At the r2SCAN level, monoclinic AsCaLi2P in Cm, monoclinic shows a calculated energy gap of 0.00 eV.

At the AM05 level, orthorhombic Ba2S6SnTe in Pmn21, orthorhombic shows a calculated energy gap of 0.84 eV.

At the LC-ωPBE level, Y3O4At in P4/mmm (on the lattice of La3O4At) shows a calculated energy gap of 7.45 eV.

At the SCAN+rVV10 level, orthorhombic AgAlCd2Se4 in Fmm2, orthorhombic shows a calculated energy gap of 1.17 eV.

At the HSEsol level, hexagonal MgPd5 in P-62m, hexagonal shows a calculated energy gap of 0.00 eV.

At the HSE06 level, orthorhombic Cd2CsLi2RbTe4 in C222, orthorhombic shows a calculated energy gap of 2.32 eV.

At the HISS level, monoclinic BaCdLaSrTe4 in P2/m, monoclinic shows a calculated energy gap of 0.00 eV.

According to HSE06, Cs2AlGaC4O12 in P-1 (-1% uniaxial strain along [100]) has a calculated energy gap of 6.18 eV.

According to M06-SX, trigonal KP2Pb2Rb in P3m1, trigonal (at the lattice parameters of RbKPb2As2) has a calculated energy gap of 0.81 eV.

According to r2SCAN+rVV10, monoclinic Hf3PtS2Se6 in P2/m, monoclinic has a calculated energy gap of 0.44 eV.

According to HSE06, trigonal MoNbS6Sn in P3m1, trigonal has a calculated energy gap of 0.00 eV.

According to r2SCAN, monoclinic BiGa2O5 in C2/c, monoclinic has a calculated energy gap of 0.00 eV.

According to TPSS, TaAsP in P2/c has a calculated energy gap of 0.00 eV.

According to PBEsol, orthorhombic Fe4GaOs2Sn in Amm2, orthorhombic has a calculated energy gap of 0.00 eV.

According to GLLB-SC, Si3As4 in P-43m (-4.5% uniaxial strain along [111], other dimensions held) has a calculated energy gap of 0.56 eV.

At the HSE06 level, rhombohedral Co4MnTe6 in R-3, rhombohedral (ε_biax = -1% in the (0001) plane) (remark: not the ground state) shows a calculated energy gap of 0.00 eV.

According to HSEsol, orthorhombic AgCo2Cu in Pmma, orthorhombic has a calculated energy gap of 0.00 eV.

According to HSE06, tetragonal CuPt5 in P4/mmm, tetragonal has a calculated energy gap of 0.00 eV.

According to rVV10, C6H8N2O2 in P21/c has a calculated energy gap of 2.06 eV.

At the HSE06 level, orthorhombic CoFeNi14 in Amm2, orthorhombic shows a calculated energy gap of 0.00 eV.

At the optB86b-vdW level, rhombohedral MoNbSe4 in R3m, rhombohedral shows a calculated energy gap of 0.00 eV.

At the PBEsol level, Y3Al3In2N8 in P2/m (on the lattice of Y3Sc3In2N8) shows a calculated energy gap of 1.57 eV.

At the HSE06 level, tetragonal NdPd2Sn2 in I4/mmm, tetragonal (uniaxial strain ∥ [100]: -3%, transverse dimensions constant) shows a calculated energy gap of 0.00 eV.

According to PBEsol+DMFT, rhombohedral CoRh2Ru2 in R3m, rhombohedral has a calculated energy gap of 0.00 eV.